| crystal | symmetry | case | theory | remark | result | lab value |
|---|---|---|---|---|---|---|
| AgCuNiAl intermetallic | F-43m, cubic | point defect In_Al, 1 of 8 replaced | PBE | - | energy of substitution 0.87 eV | - |
| Cd2Sn3O8 (cadmium tin oxide) | C2/m, monoclinic | - | PBE | - | elastic-constant Debye temperature TD 323.9 K | - |
| GeNbSi3W | Pm, monoclinic | point defect V_W (q = 0) (next to 4 Ge and 6 Si), 24-atom supercell | r2SCAN+SOC | - | density of states within about 0.4 eV of the Fermi energy 0.369 states/eV per atom | - |
| orthorhombic O3SnSr(001) surface | Pnma, orthorhombic | film thickness 5.8 Å | PBE | - | surface energy σ 0.91 J/m² | - |
| MgZn2Se3 (magnesium zinc selenide) | Imm2, orthorhombic | (010) surface, film thickness 6.1 Å | HSE06@PBE | - | calculated electronic band gap 3.17 eV | - |
| PdNi2 | I4/mmm | (101) surface, 10.3 Å film | MEAM (force field) | - | surface energy σ 1.81 J/m² | - |
| Ru | Fm-3m, cubic | - | r2SCAN | - | density of states within about 0.4 eV of the Fermi energy 1.030 states/eV per atom | - |
| Si-II(110) surface | - | film thickness 8.5 Å | PBE | - | surface energy σ 1.14 J/m² | Si (Fd-3m): surface energy = 1.81 J/m² (single crystal, (110) face, double cantilever beam) |
| ZrO2 (zirconium oxide) | P4_2/nmc, tetragonal | (100) surface, film thickness 7.2 Å | PBEsol | doubtful: the cells may differ in a second way, such as a distortion that only some of them made, so their differences needn't come from the stated change | E_vac − E_VBM 6.07 eV | - |
| ordered In0.5Ga0.25Al0.25P | R3m, rhombohedral | point defect V_P (q = 0) (next to 1 Ga and 3 In), pure-element reservoirs, 32-atom supercell | PET-OMat-S (machine-learned potential) | - | defect formation enthalpy ΔHf 1.99 eV | - |
| vacancy-ordered double perovskite Br6Rb2Sn(111) surface | - | film thickness 12.3 Å | WC | doubtful: it includes the strain energy of another functional's geometry | surface energy σ 0.10 J/m² | - |
| AsGa3Sb2(100) surface | I-4m2, tetragonal | film thickness 4.2 Å | PBE+D3(BJ) | - | E_vac − E_VBM 4.74 eV | - |
| MoCoSi (molybdenum cobalt silicide) | F-43m, cubic | (110) surface, film thickness 3.9 Å | RPBE | - | density of states within about 0.2 eV of the Fermi energy 1.136 states/eV per atom; largest single-site spin moment (m_max) 0.002 μ_B | - |
| cubic diamond (C) | - | (110) surface, H-terminated 20.1 Å slab | PBEsol | - | EA 0.95 eV | - |
| Al6Te3SeS2 | - | sheet | HSEsol | - | calculated electronic band gap 1.97 eV | - |
| InAl4Sb5 | Cm | neutral Al vacancy (site 2 of 4), 30-atom cell | revPBE | doubtful: the moment doesn't fit the electron count, so bands are partly filled on this k-mesh | total magnetic moment per cell 0.871 μ_B; largest single-site spin moment (m_max) 0.087 μ_B | - |